r²SCAN run on N dangling bond (backed by two Ga and one Al) near the interface of SiO2 on the polar faces of Al0.25Ga0.75N, 0.8 Å into the Al0.25Ga0.75N from interface 2, the N face, (000-1), of Al0.25Ga0.75N against SiO2, total charge 0, reaction: N-H + H′2 → N-H′ + HH′ (remark: one path at one site in one model; only H's modes are counted; not checked against measurements) finished: zero-point correction to the forward barrier (with hydrogen) = 0.014 eV, zero-point correction to the forward barrier (with deuterium) = 0.010 eV, zero-point correction to the reverse barrier (with hydrogen) = 0.015 eV, zero-point correction to the reverse barrier (with deuterium) = 0.011 eV, zero-point correction to the reaction energy (with hydrogen) = -0.002 eV, zero-point correction to the reaction energy (with deuterium) = -0.001 eV
r²SCAN run on interfacial Ge dangling bond (Si₂Ge back-bonds) at SiO2 on unstrained Si0.5Ge0.5(001), 0.5 Å into the Si0.5Ge0.5 from interface 2, total charge 0, reaction: Ge-H → bare Ge + H on a nearby anion (remark: one path at one site in one model; the end is hardly a minimum; only H's modes are counted, with one too many at the saddle; the same calculation in HSE06 missed its lab check) finished: zero-point correction to the forward barrier (with hydrogen) = -0.027 eV, zero-point correction to the forward barrier (with deuterium) = -0.019 eV, zero-point correction to the reverse barrier (with hydrogen) = -0.047 eV, zero-point correction to the reverse barrier (with deuterium) = -0.034 eV, zero-point correction to the reaction energy (with hydrogen) = 0.021 eV, zero-point correction to the reaction energy (with deuterium) = 0.015 eV
r²SCAN run on regular Si-Si bond site near the interface in model 2 of the SiO2/Si(001) stack, 1.9 Å into the Si from interface 1, total charge 0, reaction: Si-Si + HCl → Si-Cl + H-Si (remark: one path at one site in one model; only H's modes are counted; not checked against measurements) finished: zero-point correction to the forward barrier (with hydrogen) = -0.078 eV, zero-point correction to the forward barrier (with deuterium) = -0.055 eV, zero-point correction to the reverse barrier (with hydrogen) = -0.086 eV, zero-point correction to the reverse barrier (with deuterium) = -0.061 eV, zero-point correction to the reaction energy (with hydrogen) = 0.008 eV, zero-point correction to the reaction energy (with deuterium) = 0.006 eV
r²SCAN run on Si dangling bond with two Si and one O back bonds near the Si(001)/HfO2 interface, 0.4 Å into the Si from interface 1, the upper (001) face of Si against HfO2, total charge -1, reaction: Si-H → H in one of that atom's back bonds (remark: one path at one site in one model; a carrier stays in the bands, so the reacting atoms have another charge; only H's modes are counted; the same calculation in HSE06 missed its lab check) finished: zero-point correction to the forward barrier (with hydrogen) = -0.064 eV, zero-point correction to the forward barrier (with deuterium) = -0.045 eV, zero-point correction to the reverse barrier (with hydrogen) = -0.028 eV, zero-point correction to the reverse barrier (with deuterium) = -0.020 eV, zero-point correction to the reaction energy (with hydrogen) = -0.036 eV, zero-point correction to the reaction energy (with deuterium) = -0.026 eV
r²SCAN run on missing O atom near the SiO2-on-4H-SiC interface on the polar faces (model 3), 0.6 Å into the amorphous SiO2 from interface 2, the C face, (000-1), of 4H-SiC against SiO2, total charge 0, reaction: Si-C + H2 → Si-H + H-C (remark: one path at one site in one model; may include a change elsewhere in the stack; only H's modes are counted; not checked against measurements) finished: zero-point correction to the forward barrier (with hydrogen) = 0.078 eV, zero-point correction to the forward barrier (with deuterium) = 0.055 eV, zero-point correction to the reverse barrier (with hydrogen) = -0.127 eV, zero-point correction to the reverse barrier (with deuterium) = -0.090 eV, zero-point correction to the reaction energy (with hydrogen) = 0.205 eV, zero-point correction to the reaction energy (with deuterium) = 0.145 eV
r²SCAN run on regular near-interface Si-O bond for (100)-oriented orthorhombic Hf0.5Zr0.5O2 on amorphous SiO2, 0.6 Å into the amorphous SiO2 from interface 1, total charge 0, reaction: Si-O + HCl → Si-Cl + H-O (remark: one path at one site in one model; only H's modes are counted, with one too many at the saddle; not checked against measurements) finished: zero-point correction to the forward barrier (with hydrogen) = 0.092 eV, zero-point correction to the forward barrier (with deuterium) = 0.065 eV, zero-point correction to the reverse barrier (with hydrogen) = -0.001 eV, zero-point correction to the reverse barrier (with deuterium) = -0.001 eV, zero-point correction to the reaction energy (with hydrogen) = 0.094 eV, zero-point correction to the reaction energy (with deuterium) = 0.066 eV